r²SCAN on r²SCAN+rVV10 geometries predicts that a surface Cu atom (bonded to 9 Cu, and to Cl and Ta of the adsorbate; 0.1 Å above the adsorbate-free surface's top heavy atom; one of 3 alike) beside the adsorbed product of the step TaCl5 → TaCl4* + Cl* on bare Cu(111) (coverage 1.14 per nm²) (remark: the product may have lower forms) has a ground-state QTAIM charge of Cu of 0.10 e, a net Bader charge of the core-ionized copper atom, core-hole charge included of 0.60 e and a spread of the Cu 2p3/2 initial-state shifts across like atoms (highest minus lowest) of 0.22 eV.